First-principles data

oxygen vacancy with adjacent nitrogen substitution (2 N for 2 O) close to the interface of amorphous SiO2 on amorphous InGaZnO4 (model 2), 0.4 Å into the amorphous SiO2 from interface 1; TASK (remark: one site in one model; a metastable level in HSE06; the same calculation in HSE06 missed its lab check); E(-1/-2) − E_V, with E_V of amorphous InGaZnO4 1.83 eV
H interstitial near the amorphous Al2O3/amorphous InGaZnO4 interface, 1.7 Å into the amorphous InGaZnO4 from interface 2, bonded to 1 O at charge +1, bonded to 1 In at charge -1; DFT-r2SCAN (remark: one site in one model; one charge is only metastable; the glass itself may hold the carrier; the same calculation in HSE06 missed its lab check); E(+1/-1) − E_V, with E_V of amorphous InGaZnO4 2.39 eV